Computed values

Hf₄MoPd₃ (#123), neutral Mo-on-Hf antisite (8-fold site), 32-atom supercell, elemental reference states | PBEsol | formation energy 1.73 eV
BaPtN (#131) | MGGAC | density of states within about 0.4 eV of the Fermi level 0.304 states/eV per atom
LiBeN(001) surface (#14), 11.8 Å slab | HSE06 | electron affinity 3.04 eV
Hf2Ni3Cu4 (C2/m), Zr substituting for Hf, 1 in 8 | EV93 | density of states within about 0.4 eV of the Fermi level 0.545 states/eV per atom
AuAl₇ (#225), neutral Al vacancy (next to 10 Al and 2 Au), supercell of 64 atoms, under gold-rich conditions | PBEsol (remark: doubtful) | formation energy 0.52 eV
Cs₂TlRuF₆(110) surface (#225), 13.0 Å slab | mBEEF | largest spin moment on one atom 0.892 μB
La₃Au₂Ag₃(10-10) surface (#189), 19.3 Å slab | optPBE-vdW | work function 3.34 eV
Ti₂RuAl₃ (#194) | MACE-MPA-0 (machine-learned potential) | lowest optical phonon at the zone centre (negative if imaginary) 47.04 cm⁻¹
Na₂WO₄ (sodium wolframate) (#141), Ta on the W site, site fraction 1/4 | r²SCAN | lattice constant a 6.446 Å | lattice constant c 9.122 Å | mean distance from the doped site to its 4 nearest neighbours 1.862 Å | change in volume per atom 1.178 %
SrLa₂O₄ (#227), Sc on the La site, site fraction 1/8 | HSE06 | theoretical widest gap near the Fermi level 4.949 eV | theoretical gap between filled and empty levels 4.949 eV
TiPtAl₅ (#123), Si on the Al site (12-fold site), site fraction 1/20 | mBEEF | density of states within about 0.4 eV of the Fermi level 0.458 states/eV per atom
Li₂In₂SiS₆ (#9), neutral S vacancy (site 6 of 6), 44-atom supercell, elemental reference states | r²SCAN | formation energy 2.47 eV
BeZn₂S₃ (#44) | PBEsol | hole mass (harmonic mean over directions) 0.454 m_e | shear modulus (Hill average) 42.54 GPa | Young's modulus (Hill average) 109.2 GPa | Poisson's ratio (Hill average) 0.284 | longitudinal speed of sound in a polycrystal 6.125 km/s
V₄Cr (#166) | r2SCAN+rVV10 | density of states within about 0.2 eV of the Fermi level 1.301 states/eV per atom
TaVSi(001) surface (#62), 7.8 Å slab | r2SCAN+SOC | work function 4.44 eV
Sc₃Zr₃MnSb₂ (#189), neutral Mn-on-Zr antisite, cell size N_atoms = 27 | HSE06 | density of states within about 0.4 eV of the Fermi level 0.505 states/eV per atom | spin polarisation near the Fermi level 40.51 % | net spin moment of the cell 9.158 μB | largest spin moment on one atom 4.310 μB
Au2ZnGa2 (P-3m1), (0001) surface, 10.5 Å film | r²SCAN | mean distance to the nearest neighbour 2.642 Å | distance between the film's outermost nuclei 9.052 Å | shortest distance between two atoms 2.605 Å
RuIr2Co (I4/mmm), (100) surface, 7.5 Å film | HSE06 | theoretical band gap 0.00 eV
Y2GeO5 (C2/c) | LDA | theoretical widest gap near the Fermi level 4.105 eV | theoretical gap between filled and empty levels 4.105 eV
Pb₄CdTe₃S₂ (#44) | PBEsol (remark: doubtful: the cell and its end members may not have kept one structure) | energy of mixing from Pb4CdTe5 and Pb4CdS5 in the Immm structure 46.47 meV/atom
RuAgSn₄ (#69), neutral Ag-on-Sn antisite (site 1 of 2), 24-atom supercell, elemental reference states | HSE06 (remark: doubtful: it includes the strain energy of another functional's geometry) | formation energy 0.94 eV
Ti₂V₆C₄As₃P (#8) | HSE06 | theoretical band gap 0.00 eV
AgHg₃BiO₆ (#167) | PBEsol | formation energy -0.47 eV/atom
NbMo₃Se₆Te₂ (#156), neutral native Se interstitial, cell size N_atoms = 36 | r2SCAN+rVV10 | density of states within about 0.4 eV of the Fermi level 0.250 states/eV per atom
Sr₂IrPt₃Ge₄ (#21), Ba on the Sr site, site fraction 1/6 | rMS-RPBEl (remark: doubtful: it includes the strain energy of another functional's geometry) | substitution energy 0.33 eV
Ba₂MgP₂ (#36) | PET-OMat-S (machine-learned potential) | lowest optical phonon at the zone centre (negative if imaginary) 56.29 cm⁻¹
YPd₅Si (#123), Au on the Pd site (12-fold site), site fraction 1/20 | WC | density of states within about 0.4 eV of the Fermi level 0.190 states/eV per atom
Pd₆Cu₂Ge(10-10) surface (#189), 18.8 Å slab | WC | density of states within about 0.2 eV of the Fermi level 0.477 states/eV per atom
MgPdNiIn (#216), Cu on the Pd site, Cu doping level: 25% | r²SCAN | density of states within about 0.4 eV of the Fermi level 0.465 states/eV per atom
ordered In₀.₅Ga₀.₅BAs₂ (#1), neutral Ga-on-In antisite, cell size N_atoms = 32 | PBE0-1/3 | theoretical widest gap near the Fermi level 2.039 eV | theoretical gap between filled and empty levels 2.039 eV
Ta₃Ir₅ (#65) | BEEF-vdW | density of states within about 0.4 eV of the Fermi level 0.683 states/eV per atom
CaCu₂O₄ (#53), S on the O site (site 1 of 2), S doping level: 12.5% | DD-PBE0 | theoretical widest gap near the Fermi level 2.131 eV | theoretical gap between filled and empty levels 2.131 eV